| Compound | Space group | System | Theory | Remark | Result |
|---|---|---|---|---|---|
| Br12 Cs4 In1 Nb1 | R-3m | +0.8% uniaxial strain parallel to [11-20] | PBE | doubtful | directionally averaged hole effective mass (harmonic mean) 2.240 mₑ |
| Br3 H3 Sc2 | R32 | - | r2SCAN+D3(BJ) | - | directionally averaged hole effective mass (harmonic mean) 0.524 mₑ |
| InGaAl4N6 | P3m1 | +0.8% biaxial strain in the (11-20) plane | PBEsol | - | directionally averaged hole effective mass (harmonic mean) 0.743 mₑ; strain energy 1.610 meV/atom; avg. in-plane stress (+ = tension) 2.944 GPa |
| M'-type LuTaO<sub>4</sub> | - | +0.5% uniaxial strain parallel to [010] | LAK | - | directionally averaged hole effective mass (harmonic mean) 2.141 mₑ |
| Ba1 Na1 Nb1 O6 Ti1 | F-43m | - | r²SCAN | doubtful | directionally averaged hole effective mass (harmonic mean) 1.432 mₑ |
| InGa4AlAs6 | P3m1 | -1% uniaxial strain along [0001] | PBEsol | doubtful: the gap is so narrow that the bands may be inverted | directionally averaged hole effective mass (harmonic mean) 0.091 mₑ |
| Cu2 Ga1 In1 O4 | P-3m1 | - | PBE+U | doubtful | directionally averaged hole effective mass (harmonic mean) 2.261 mₑ |
| BaCaMg4P4 | P2/m | - | PBEsol | - | directionally averaged hole effective mass (harmonic mean) 0.343 mₑ |
| MoSeTe | R3m | - | WC | - | directionally averaged hole effective mass (harmonic mean) 1.051 mₑ |
| Cu1 S3 Se1 Te1 Y3 | P-6 | - | PBEsol | doubtful | directionally averaged hole effective mass (harmonic mean) 0.790 mₑ |
| In2Al4Sb3As3 | Cm | - | r²SCAN | doubtful | directionally averaged hole effective mass (harmonic mean) 0.358 mₑ |
| BiAl3O6 | Cm | - | PBE | doubtful | directionally averaged hole effective mass (harmonic mean) 3.304 mₑ |
| tetragonal PbTiO3 | P4mm | +2% biaxial strain in the (110) plane | mBJ | - | directionally averaged hole effective mass (harmonic mean) 0.620 mₑ |
| Al1 Ga3 Sb4 | P3m1 | under an applied pressure of 6 GPa | PBE | - | directionally averaged hole effective mass (harmonic mean) 0.105 mₑ |
| Ba2CaTi3O9 | P4/mmm | - | LDA | - | directionally averaged hole effective mass (harmonic mean) 1.706 mₑ |
| Nb1 O4 Sc1 | Pmn2<sub>1</sub> | same cell size and shape as YNbO<sub>4</sub> | PBEsol | doubtful | directionally averaged hole effective mass (harmonic mean) 2.207 mₑ |
| MgCdZn2O4 | Pm | - | optB88-vdW | - | directionally averaged hole effective mass (harmonic mean) 0.595 mₑ |
| Cd2 S2 Se1 Zn1 | Imm2 | - | PBEsol | - | directionally averaged hole effective mass (harmonic mean) 0.260 mₑ |
| Ge1 Hf3 O8 | Cmmm | under an applied pressure of 12 GPa | PBEsol | doubtful | directionally averaged hole effective mass (harmonic mean) 0.824 mₑ |
| Hf1 O4 Si1 | P-3m1 | under an applied pressure of 2 GPa | PBE | - | directionally averaged hole effective mass (harmonic mean) 1.361 mₑ |
| B7 N8 Sc1 | Cmm2 | - | LDA | - | directionally averaged hole effective mass (harmonic mean) 2.012 mₑ |
| orthorhombic LaTaO<sub>4</sub> | - | +1.5% biaxial strain in (001), no Poisson relaxation | PBE | doubtful | directionally averaged hole effective mass (harmonic mean) 2.250 mₑ |
| O3 Sn2 Zn1 | C2/m | - | r²SCAN | - | directionally averaged hole effective mass (harmonic mean) 0.822 mₑ |
| tetragonal LaVO<sub>4</sub> | I4<sub>1</sub>/amd | +3% biaxial strain in (100), no Poisson relaxation | LDA | doubtful | directionally averaged hole effective mass (harmonic mean) 1.488 mₑ |
| S2 Se4 Sn3 | - | two-dimensional (2D) nanosheet | PBEsol | - | directionally averaged hole effective mass (harmonic mean) 0.397 mₑ |
| Cu2 Hg1 Si1 Te4 | Aem2 | - | r2SCAN+D3(BJ) | - | directionally averaged hole effective mass (harmonic mean) 0.147 mₑ |
| Cd3 Mg4 O7 | Imm2 | - | LDA | - | directionally averaged hole effective mass (harmonic mean) 1.316 mₑ |
| Ge1 Sb1 Sc1 Se5 Sn1 | P3m1 | - | rVV10 | - | directionally averaged hole effective mass (harmonic mean) 0.458 mₑ |
| Ca1 Hf2 O7 Sr2 | I4mm | - | PBE | - | directionally averaged hole effective mass (harmonic mean) 1.387 mₑ |
| K1 O6 Sc1 Sn2 | P4/mmm | - | PBE | - | directionally averaged hole effective mass (harmonic mean) 1.526 mₑ |
| Mg5 O6 Zn1 | P31m | +3% biaxial strain parallel to (10-10) | GLLB-SC | doubtful | directionally averaged hole effective mass (harmonic mean) 1.528 mₑ |
| Mg1 O2 Sn1 | P4mm | - | r2SCAN+rVV10 | doubtful | directionally averaged hole effective mass (harmonic mean) 1.629 mₑ |